{"formula": "FePt2", "case": "thin (10-10)-oriented layer, about 13 Å thick, with manganese in place of the outermost iron", "xc": "HSE06", "calculated band gap [eV]": 0.00}
{"formula": "PtAgBi2O6", "sg": "R3, No. 146", "xc": "optB86b-vdW", "density of states within about 0.4 eV of the Fermi level [states/eV per atom]": 0.313}
{"formula": "CrRu3", "sg": "Imm2", "xc": "r2SCAN", "lattice constant a [Å]": 2.681, "lattice constant b [Å]": 8.423, "lattice constant c [Å]": 4.618, "density [g/cm³]": 11.31, "mean distance to the nearest neighbour [Å]": 2.592, "shortest distance between two atoms [Å]": 2.590}
{"formula": "W2Mo8Cr", "sg": "C2/m", "xc": "HSE06", "density of states within about 0.4 eV of the Fermi level [states/eV per atom]": 0.458}
{"formula": "Pd9CuBi2", "sg": "P4/mmm, No. 123", "case": "Ni atom occupying a Pd lattice site (site 4 of 4), 1 of 18 replaced", "xc": "r2SCAN", "density of states within about 0.4 eV of the Fermi level [states/eV per atom]": 0.576, "spin polarisation near the Fermi level [%]": -14.55, "net spin moment of the cell [μB]": 1.377, "largest spin moment on one atom [μB]": 0.874}
{"formula": "MgNi4P2 (11-20)", "sg": "R-3m, No. 166", "case": "5.6 Å slab", "xc": "LDA", "work function [eV]": 4.76}
{"formula": "PdNb2Se6", "sg": "C2/m", "case": "neutral Se vacancy (site 2 of 3), 27-atom cell, from the pure elements", "xc": "SevenNet-l3i5 (machine-learned potential)", "remark": "doubtful: it includes the strain energy of another functional's geometry", "defect formation energy [eV]": 1.45}
{"formula": "Fe2Ni9Cu", "sg": "P4/mmm, No. 123", "case": "neutral Cu antisite on the Fe site, relative to the pure elements, supercell of 48 atoms", "xc": "MACE-MPA-0 (machine-learned potential)", "defect formation energy [eV]": 0.52}